{"compound": "HfZr2Ga5Bi2", "space_group": "I4/mmm", "system": "(001) surface", "method": "DFT-r2SCAN", "γ_surf [J/m²]": 0.62}